Computed values

- (1 1 1) PdCu$_4$ surface (P4$_2$/m): r2SCAN meta-GGA surface energy γ 1.73 J m-2